First-principles data

Q: What does r2SCAN meta-GGA give for the Ag-In-Ga compound AgIn4Ga (I4/mcm)?
A: The mean Bader charge on silver atoms is -0.34 e, the mean Bader charge on indium atoms is 0.15 e and the mean Bader charge on gallium atoms is -0.28 e.

Task: estimate the r2SCAN+rVV10 result for Pb5SnSe6 (C2/m).
Answer: mean Bader charge on lead atoms 0.94 e, mean Bader charge on tin atoms 0.95 e and mean Bader charge on selenium atoms -0.94 e

Q: What does r2SCAN meta-GGA give for the La-Mg-Pd compound La3Mg4Pd4 (Immm)?
A: The mean Bader charge on lanthanum atoms is 1.37 e, the mean Bader charge on magnesium atoms is 1.37 e and the mean Bader charge on palladium atoms is -2.40 e.

Q: What does r2SCAN meta-GGA give for Y3MgRhIr2Sn2 (Amm2)?
A: The mean Bader charge on yttrium atoms is 1.69 e, the mean Bader charge on magnesium atoms is 1.45 e, the mean Bader charge on rhodium atoms is -1.78 e, the mean Bader charge on iridium atoms is -2.25 e and the mean Bader charge on tin atoms is -0.11 e.